Simulation summary

am-Al$_{2}$O$_{3}$ with 7.2 F per nm² of surface, reaction AlBr2* + F* → Al vacancy + AlFBr2(g) at a top Al atom (originally bonded to 2 O and 2 F), lateral cell area of 1.11 nm² by RPBE//r2SCAN+rVV10 (remark: not checked against measurements; a state may be metastable; one patch of a glass that a learned potential made; the surface is metastable, as it has a lower form) -> desorption energy of the etch product 1.54 eV
α-AlF$_{3}$(01$\bar{1}$2), 5c site, reaction Al(hfac)* + 2 F* → Al vacancy + AlF2(hfac)(g) at a top Al atom (originally bonded to 5 F), lateral cell area of 1.92 nm² by r2SCAN+rVV10 (remark: not checked against measurements) -> desorption energy of the etch product 6.00 eV
chlorinated ($\bar{1}$11) facet of m-HfO$_{2}$ carrying 9.2 Cl per square nanometre, reaction Hf(py)2* + 4 Cl* → Hf vacancy + HfCl4(py)2(g) (py = pyridine) at a top Hf atom (originally bonded to 4 O and 3 Cl), lateral cell area of 1.31 nm² by rev-vdW-DF2//r2SCAN+rVV10 (remark: not checked against measurements; a state may be metastable; crowded by its periodic images; includes the strain of a crowded layer; may include a rearrangement of the surface) -> desorption energy of the etch product 1.55 eV